At the WC level, cubic tricopper nitride (biaxially strained by +1.5% in the (001) plane) shows a calculated band gap of 0.23 eV. When unstrained Cu3N (Pm-3m) is measured, the band gap is 1.75 eV.